First-principles data

compound & symmetry & case & functional & remark & isotropic hyperfine parameter a for ¹⁸³W [MHz] \\
\hline
HfZrO4 (HZO) & Pc & complex of a substitutional tungsten impurity at the hafnium site and hydrogen in an interstitial position (W_{Hf}–H_{i}), polar orthorhombic phase, Hf and Zr in alternate (001) planes, charge -2, spin 1/2, about C1 symmetry, nucleus: W with 1 H at 1.71 Å, 6 O at 2.06 to 2.29 Å and 1 Zr at 2.91 Å, part of the defect and with the most spin & HSE06 hybrid DFT & transition-metal guests' couplings missed their lab check; much of the isotropic part may be the PAW potential's error; the PAW potential made test molecules' isotropic parts too large; the orbital term is left out, and may be large; the isotropic part lacks core polarization; in a test radical the isotropic part was over 25% off the all-electron value & -137 \\
monoclinic hafnia & - & complex of a substitutional silicon impurity at the hafnium site and a substitutional tungsten impurity at the hafnium site (Si_{Hf}–W_{Hf}), charge 0, spin 1, about C1 symmetry, nucleus: W with 7 O at 2.03 to 2.36 Å, part of the defect and with the most spin & DD-PBE0 on HSE06 geometries & transition-metal guests' couplings missed their lab check; much of the isotropic part may be the PAW potential's error; the PAW potential made test molecules' isotropic parts too large; the orbital term is left out, and may be large; the isotropic part lacks core polarization & -166 \\